PBEsol predicts that Sc2S2Se (space group I-4m2, No. 119) has a formation energy of -1.64 eV per atom.